{"compound": "Sc2HfIr2", "space_group": "P-3m1", "method": "DFT (r2SCAN)", "Sc 3d PDOS at EF (states/eV/Sc atom)": 0.46, "Hf 5d PDOS at EF (states/eV/Hf atom)": 0.65, "Ir 5d PDOS at EF (states/eV/Ir atom)": 0.13}
{"compound": "Th2Tl", "space_group": "I4/mcm", "method": "DFT (r2SCAN)", "Th 6d PDOS at EF (states/eV/Th atom)": 0.72, "Th 5f PDOS at EF (states/eV/Th atom)": 0.18, "Tl 6s PDOS at EF (states/eV/Tl atom)": 0.036, "Tl 6p PDOS at EF (states/eV/Tl atom)": 0.44}
{"compound": "Li7Nb12O24", "space_group": "P-1", "method": "DFT (r2SCAN)", "Nb 4d PDOS at EF (states/eV/Nb atom)": 0.39, "O 2p PDOS at EF (states/eV/O atom)": 0.054}
{"compound": "Ge2Nb", "space_group": "P6222", "method": "DFT (r2SCAN)", "Nb 4d PDOS at EF (states/eV/Nb atom)": 0.99, "Ge 4s PDOS at EF (states/eV/Ge atom)": 0.033, "Ge 4p PDOS at EF (states/eV/Ge atom)": 0.16}
{"compound": "AgAu3Ca3", "space_group": "Imm2", "method": "DFT (r2SCAN)", "Ca 3d PDOS at EF (states/eV/Ca atom)": 0.37, "Ag 4d PDOS at EF (states/eV/Ag atom)": 0.030, "Au 5d PDOS at EF (states/eV/Au atom)": 0.038}
{"compound": "AgAsSe2", "space_group": "P4mm", "method": "DFT (r2SCAN)", "Ag 4d PDOS at EF (states/eV/Ag atom)": 0.018, "As 4s PDOS at EF (states/eV/As atom)": 0.012, "As 4p PDOS at EF (states/eV/As atom)": 0.024, "Se 4p PDOS at EF (states/eV/Se atom)": 0.048}
{"compound": "Al5Mn", "space_group": "I4/mcm", "method": "DFT (r2SCAN)", "Mn 3d PDOS at EF (states/eV/Mn atom)": 0.84, "Al 3p PDOS at EF (states/eV/Al atom)": 0.30}
{"compound": "GaHfZr", "space_group": "Fmmm", "method": "DFT (r2SCAN)", "Hf 5d PDOS at EF (states/eV/Hf atom)": 1.07, "Zr 4d PDOS at EF (states/eV/Zr atom)": 0.85, "Ga 4s PDOS at EF (states/eV/Ga atom)": 0.019, "Ga 4p PDOS at EF (states/eV/Ga atom)": 0.31}
{"compound": "In5Pd7", "space_group": "C2/m", "method": "DFT (r2SCAN)", "Pd 4d PDOS at EF (states/eV/Pd atom)": 0.22, "In 5s PDOS at EF (states/eV/In atom)": 0.085, "In 5p PDOS at EF (states/eV/In atom)": 0.36}
{"compound": "Na3La2PaSe6", "space_group": "C2/m", "method": "r2SCAN+rVV10", "La 5d PDOS at EF (states/eV/La atom)": 0.80, "La 4f PDOS at EF (states/eV/La atom)": 0.085, "Pa 6d PDOS at EF (states/eV/Pa atom)": 0.52, "Pa 5f PDOS at EF (states/eV/Pa atom)": 2.64, "Se 4p PDOS at EF (states/eV/Se atom)": 0.062}
{"compound": "CoNiSi", "space_group": "Pnma", "method": "DFT (r2SCAN)", "Co 3d PDOS at EF (states/eV/Co atom)": 0.87, "Ni 3d PDOS at EF (states/eV/Ni atom)": 0.62, "Si 3p PDOS at EF (states/eV/Si atom)": 0.16}
{"compound": "Au3SnSb", "space_group": "P21/m", "method": "r2SCAN+rVV10", "Au 5d PDOS at EF (states/eV/Au atom)": 0.085, "Sn 5s PDOS at EF (states/eV/Sn atom)": 0.065, "Sn 5p PDOS at EF (states/eV/Sn atom)": 0.44, "Sb 5s PDOS at EF (states/eV/Sb atom)": 0.027, "Sb 5p PDOS at EF (states/eV/Sb atom)": 0.39}
{"compound": "Ag5Al7Ba", "space_group": "Imm2", "method": "DFT (r2SCAN)", "Ba 5d PDOS at EF (states/eV/Ba atom)": 0.50, "Ag 4d PDOS at EF (states/eV/Ag atom)": 0.047, "Al 3p PDOS at EF (states/eV/Al atom)": 0.24}
{"compound": "Al4Au2Sr3", "space_group": "C2/m", "method": "DFT (r2SCAN)", "Sr 4d PDOS at EF (states/eV/Sr atom)": 0.50, "Au 5d PDOS at EF (states/eV/Au atom)": 0.082, "Al 3p PDOS at EF (states/eV/Al atom)": 0.53}
{"compound": "Ni2Zn", "space_group": "P-3m1", "method": "DFT (r2SCAN)", "Ni 3d PDOS at EF (states/eV/Ni atom)": 0.57, "Zn 3d PDOS at EF (states/eV/Zn atom)": 0.011}
{"compound": "Ni3Zn4", "space_group": "R-3m", "method": "DFT (r2SCAN)", "Ni 3d PDOS at EF (states/eV/Ni atom)": 0.64, "Zn 3d PDOS at EF (states/eV/Zn atom)": 0.015}